Simulation summary

r²SCAN predicts that Cu2LiNbS4 (P-42m) (temperature: 300) has a κL along the highest-κ direction at 300 K (r2SCAN, BTE) of 6.22 W/(m K), a lattice contribution to the thermal conductivity at 300 K (directional average, single isotope per element, r2SCAN + BTE) of 4.84 W/(m K), a 4-phonon to total scattering rate ratio for heat-carrying modes (phonon BTE, r2SCAN, 300 K) of 11 % and a mean free path above which phonons carry half of the heat at 300 K (Boltzmann transport, r²SCAN) of 43.8 nm. r²SCAN gives NaF3 (Pnnm) a net spin moment of 0.00 μ_B/atom. r²SCAN predicts that CuSi2P3 (Imm2) has a formation energy per atom of -0.27 eV atom⁻¹. r²SCAN gives B3KNa2O6 (P-1) a static k value of 5.6. r²SCAN gives Be2CuNi2 (I4mm) a net spin moment of 0.00 μ_B/atom. r²SCAN predicts that IMgPZn (Pna21) has an electronic dielectric permittivity εel (r2SCAN meta-GGA) of 4.77. PBEsol, from the Fermi surface predicts that SbZr3 (I-4) has a mean plasma frequency of 1.32 eV. r²SCAN gives La5LuIn2 (Pmmm) a mass per unit volume of 7.22 g/cm^3, a crystal binding energy relative to isolated atoms of 3.96 eV atom⁻¹ and a N(EF) of 1.03 per eV per atom. In the lab, GeHg2Se4 (I-4) shows a band gap of 1.17 eV (low-temperature tetragonal). HSE06 with spin-orbit coupling gives GeHg2Se4 (I-4) a calculated band gap Eg of 1.11 eV. derived from r2SCAN and from harmonic phonons (PBEsol) gives NaCaGdF6 (P3) a volumetric heat capacity at 298 K (PBEsol, harmonic approximation) of 2.95 MJ/(m³·K). an optimally tuned hybrid with spin-orbit coupling predicts that BHO4Te (P1) has a calculated band gap Eg of 6.03 eV. r2SCAN+rVV10 gives Pd2TeCl2 (C2/c) a cell volume per atom of 23.5 A^3/atom. r2SCAN+D4 gives BPS4 (I222) (remark: without LO-TO splitting) an ω_max(Γ) of 735 cm-1. strained cells' stresses (r2SCAN+rVV10) predicts that Bi2Br9Cs3 perovskite (temperature: 300, bands: hse06, carriers: holes, doping: 19) has a longitudinal elastic modulus (AMSET input) of 27 GPa. r²SCAN predicts that Mo5Re3 (Im-3m) has a cell volume per atom of 15.3 A^3/atom. r²SCAN gives KP2Rh2 (I4/mmm) a width of the hyperbolic energy window of 0.29 eV, a C*ab of 11, a CIELAB lightness of 66, a color coordinate a* of 1, a yellowness (b*) of -11 and a smallest principal plasma frequency ħω_p of 1.01 eV. r²SCAN predicts that TlNbS2 (P63/mmc) has a formation energy per atom of -1.02 eV atom⁻¹. r2SCAN+rVV10 gives CsLaS2 (R-3m) a net spin moment of 0.00 μ_B/atom. PBEsol with the coupling to phonons gives SbTh (Fm-3m) an electronic heat capacity coefficient γel of 4.85 mJ/(mol K²). HSE gives Au2CaO8Sr4 (I4/mmm) a calculated direct gap Eg^dir of 2.93 eV, a mass per unit volume of 6.90 g/cm^3 and a decomposition energy (negative if stable) of 43 meV atom⁻¹. r2SCAN+rVV10 predicts that EuF6KSn (P-6) (remark: the magnetic order is undecided) has a maximum local magnetic moment of 6.04 Bohr magnetons, a magnetization of 0.55 T, a Fermi-level spin polarization magnitude of 92 % and a lowest energy among non-FM spin configurations, referenced to FM of 2 meV per magnetic atom. GGA-PBEsol predicts that B3Ca4KO9 (Ama2) has a high-frequency dielectric constant ε∞ of 3.23, a lowest Γ-point optical vibrational wavenumber of 39 cm-1 and a highest phonon frequency at Γ with the non-analytical term correction of 1355 cm-1. r²SCAN gives ordered Ba0.5Sr0.5BeSi (P-3m1) a mass per unit volume of 3.60 g/cm^3, a decomposition energy (negative if stable) of 90 meV atom⁻¹, a crystal binding energy relative to isolated atoms of 3.74 eV atom⁻¹ and a N(EF) of 0.30 per eV per atom. GGA-PBEsol predicts that ReTcZn (P-3m1) has an Allen–Dynes logarithmic average frequency of 18.2 meV, a London penetration depth λL in the clean limit of 48 nm, a ξ_clean of 230 nm, a relative width of the superconducting gap distribution on the Fermi surface of 59 % and a twice the first moment of the Eliashberg function α²F(ω) of 216 meV².